| crystal | space group | system | theory | remark | result |
|---|---|---|---|---|---|
| tetragonal LaAu₂GeSb | P4/nmm | - | HSE06 | doubtful: it includes the strain energy of another functional's geometry | formation energy -0.64 eV/atom |
| Tl2TaSBr5 | I4mm | - | r2SCAN | - | mean electron effective mass 1.10 m_e |
| triclinic ZnGa₂S₂TeSe | P1 | under uniaxial strain of +0.8% in the [001] direction | PBEsol | - | median energy of the optical transitions 4.778 eV; energy relative to the unstrained cell 0.325 meV/atom; uniaxial stress, positive in tension 0.623 GPa |
| RuNi3Cu4 | Cmm2 | - | PBEsol | - | lattice constant a 5.045 Å; lattice constant b 7.059 Å; lattice constant c 5.067 Å; density 9.779 g/cm³; mean distance to the nearest neighbour 2.470 Å; shortest distance from Ru to its first shell of neighbours 2.453 Å |